{"compound": "Co3Pd", "space_group": "No. 187", "system": "ferromagnetic order", "method": "DFT-LDA", "density of electronic states g(E) within roughly 0.2 eV on either side of the Fermi level [states/eV per atom]": 1.012, "⟨v_F⟩ [10⁵ m/s]": 2.987, "degree of spin polarisation around E_F [%]": -64.64, "maximum atom-resolved spin moment [μ_B]": 1.710}
{"compound": "CdMgSTe", "space_group": "I-4m2", "method": "GGA-PBEsol", "density of electronic states g(E) within roughly 0.2 eV on either side of the Fermi level [states/eV per atom]": 0.114}
{"compound": "SrVF6", "space_group": "No. 225", "method": "GGA-PBEsol", "density of electronic states g(E) within roughly 0.2 eV on either side of the Fermi level [states/eV per atom]": 0.986, "degree of spin polarisation around E_F [%]": 100, "arithmetic mean of the Voigt and Reuss shear moduli [GPa]": 19.69, "aggregate Young's modulus Y (VRH) [GPa]": 52.61, "second-order elastic constant C11 [GPa]": 138.2, "second-order elastic constant C12 [GPa]": 10.94}
{"compound": "SrAg2SnSe4", "space_group": "No. 121", "method": "GGA-PBEsol", "density of electronic states g(E) within roughly 0.2 eV on either side of the Fermi level [states/eV per atom]": 0.048}
{"compound": "PuPt2", "space_group": "Fd-3m", "method": "optB86b-vdW", "density of electronic states g(E) within roughly 0.2 eV on either side of the Fermi level [states/eV per atom]": 2.618, "degree of spin polarisation around E_F [%]": 85.93, "maximum atom-resolved spin moment [μ_B]": 5.129}
{"compound": "Hg4SrAs2", "space_group": "R-3m", "method": "PBEsol+D3(BJ)", "density of electronic states g(E) within roughly 0.2 eV on either side of the Fermi level [states/eV per atom]": 0.313}
{"compound": "ordered Hf0.5Ti0.5MoN", "space_group": "No. 6", "system": "[001]–[010] shear strain: +6.75%", "method": "LAK", "density of electronic states g(E) within roughly 0.2 eV on either side of the Fermi level [states/eV per atom]": 0.429}
{"compound": "HfIr5Al4", "space_group": "No. 123", "method": "OFR2", "density of electronic states g(E) within roughly 0.2 eV on either side of the Fermi level [states/eV per atom]": 0.204}
{"compound": "WAg", "space_group": "No. 221", "system": "pressurized to 3 GPa", "method": "r²SCAN+SOC", "density of electronic states g(E) within roughly 0.2 eV on either side of the Fermi level [states/eV per atom]": 1.164, "⟨v_F⟩ [10⁵ m/s]": 3.651}
{"compound": "Rh3Te4", "space_group": "No. 166", "method": "r²SCAN+rVV10", "density of electronic states g(E) within roughly 0.2 eV on either side of the Fermi level [states/eV per atom]": 0.703}
{"compound": "Co2Cu2Al3", "space_group": "I4mm", "method": "GGA-PBEsol", "density of electronic states g(E) within roughly 0.2 eV on either side of the Fermi level [states/eV per atom]": 0.444, "degree of spin polarisation around E_F [%]": 9.76, "maximum atom-resolved spin moment [μ_B]": 0.289}
{"compound": "ordered Hf0.5Ti0.5Zr2Ga2", "space_group": "No. 83", "method": "GGA-PBEsol", "density of electronic states g(E) within roughly 0.2 eV on either side of the Fermi level [states/eV per atom]": 1.093, "degree of spin polarisation around E_F [%]": 0.44, "maximum atom-resolved spin moment [μ_B]": 0.594}